Computed values

We ran HSE06 on Ba3Hf2InO9 (P-3m1) and found that its density of states N(E) averaged over approximately E_F ± 0.4 eV is 0.603 states/eV per atom.
When an O dopant on a C site (OC) (next to 1 Al) in orthorhombic Al1 C3 Y3 (Pmma) (1/12 substitution) is calculated with r2SCAN, the density of states N(E) averaged over approximately E_F ± 0.4 eV is 0.292 states/eV per atom.
When Y2Co3RhB4C2 (C222) is calculated with OFR2, the density of states N(E) averaged over approximately E_F ± 0.4 eV is 0.717 states/eV per atom.
We ran HSE06 on a neutral Pt vacancy (VPt) in tetragonal ordered W0.5Mo0.5Pt (P4/mmm) (32 atoms/cell) (remark: doubtful: the average over energy may be far from the value at the Fermi level itself, and can even change the other way) and found that its density of states N(E) averaged over approximately E_F ± 0.4 eV is 0.514 states/eV per atom.
When tetragonal Ag4 Ga3 Mg1 Sr2 (P-4m2) is calculated with r2SCAN+D3(BJ)-ATM, the density of states N(E) averaged over approximately E_F ± 0.4 eV is 0.484 states/eV per atom.
We ran AM05+SOC on an Au dopant on a Fe site (AuFe) in cubic Al3 Fe2 Si1 (Fd-3m) (1/8 substitution) and found that its density of states N(E) averaged over approximately E_F ± 0.4 eV is 0.562 states/eV per atom, its total magnetic moment per cell is 1.551 μB, its maximum site-projected spin moment is 0.335 μB and its maximum on-site orbital magnetic moment (absolute value) is 0.010 μB.
We ran PBEsol on a Zn dopant on a Ni site (ZnNi) in rhombohedral Ba3 Ca1 Ni1 (R-3m) (1/7 substitution) and found that its density of states N(E) averaged over approximately E_F ± 0.4 eV is 0.978 states/eV per atom.
We ran PBEsol on monoclinic As4 Ba2 Ga2 Mg1 (C2/m) and found that its density of states N(E) averaged over approximately E_F ± 0.4 eV is 0.190 states/eV per atom.
We ran HSE12s on a W dopant on a Hf site (WHf) in hexagonal Ca2 Hf1 Ir3 (P6_3/mmc) (W doping level: 16.7%) and found that its density of states N(E) averaged over approximately E_F ± 0.4 eV is 0.460 states/eV per atom.
When an In dopant on a Pt site (InPt) in Cu3Au-type TiPt3 (In doping level: 4.17%) is calculated with PBEsol, the density of states N(E) averaged over approximately E_F ± 0.4 eV is 0.939 states/eV per atom.
We ran LDA on a Se dopant on an As site (SeAs) in tetragonal Al3 As1 N2 (I-4m2) (ε_biaxial = -0.75%, strain plane (001) in the ordered-cell basis, Se doping level 11.1%) and found that its density of states N(E) averaged over approximately E_F ± 0.4 eV is 0.137 states/eV per atom.
When monoclinic Co1 Ni3 Sn6 Y1 (Cm) is calculated with r2SCAN, the density of states N(E) averaged over approximately E_F ± 0.4 eV is 0.536 states/eV per atom and the enthalpy of mixing ΔH_mix from the I-42m end members YCo4Sn6 and YNi4Sn6 is 3.705 meV per atom.
We ran r2SCAN on orthorhombic Ag3 Cu5 Pd1 (Imm2) and found that its density of states N(E) averaged over approximately E_F ± 0.4 eV is 0.270 states/eV per atom and its enthalpy of mixing ΔH_mix from the I4/mmm end members PdCu8 and PdAg8 is 90.38 meV per atom.
When a Cd dopant on an Ag site (CdAg) in tetragonal Ag1 Pt1 Sr4 (P4/mmm) (1/4 substitution) is calculated with LDA, the density of states N(E) averaged over approximately E_F ± 0.4 eV is 0.592 states/eV per atom.
When Nb5Ru (Cmmm) is calculated with OFR2, the density of states N(E) averaged over approximately E_F ± 0.4 eV is 0.849 states/eV per atom.
We ran r2SCAN+SOC on a Li dopant on a Pd site (LiPd) in rhombohedral In1 Pd2 Rh1 Sc4 (R-3m) (1/8 substitution) and found that its density of states N(E) averaged over approximately E_F ± 0.4 eV is 0.593 states/eV per atom.